Calculations on weberite-type La3TaO7 with r²SCAN yield a mean atomic volume of 15.0 Å^3/atom.
With PBEsol, we obtain for Ag2CaSiS4 [Pmn21] (biaxially strained by -1.5% in the (001) plane) a mean atomic volume of 22.2 Å^3/atom.